{"compound": "low-density a-InGaZnO4 model with ρ = 4.75 g·cm⁻³", "system": "In atom (bonded to 5 O and 1 H; to 5 O without the defect; 2.04 Å from the defect) at an O vacancy holding one H (charge +1; as H on metal; the missing O was bonded to 2 In, 1 Ga and 1 Zn; nearest metals Ga at 2.0 Å, In at 2.0 Å, In at 2.5 Å, Zn at 2.8 Å and Zn at 3.5 Å)", "method": "r²SCAN", "remark": "not checked against measurements; a learned potential made the glass; without the cell's charged background, about 0.2 eV higher per unit of positive charge; with the core hole its sign may differ", "initial-state In 1s binding-energy shift (relative to its element's mean in the defect-free film) [eV]": 0.89, "initial-state In 1s binding-energy shift (relative to the same atom without the defect) [eV]": 0.48}